First-principles data

* C (Fd-3m), interstitial B: DFT-HSE06 minimum B–C interatomic distance in charge state +1 1.32 Å
* Si2CN4 (Aea2), B_N, substitutional site 8b, coordination number 1 with C ligands, mean bond length at the site 1.21 Å: DD-RSH-CAM minimum B–C interatomic distance in charge state +2 1.59 Å, B off-site displacement, q = +2 1.22 Å, minimum B–C interatomic distance in charge state +1 1.48 Å, B off-site displacement, q = +1 0.99 Å, minimum B–C interatomic distance in charge state 0 1.39 Å, B off-site displacement, q = 0 0.09 Å